Simulation summary

SrTiNiAs₂ (strontium titanium nickel arsenide) in I-4m2 by LDA (remark: doubtful: it includes the strain energy of another functional's geometry) → energy of formation -0.9 eV per atom
Ba₃NbSn₂O₉ (barium niobium tin oxide) in P-3m1 by HSE06 → energy of formation -2.4 eV per atom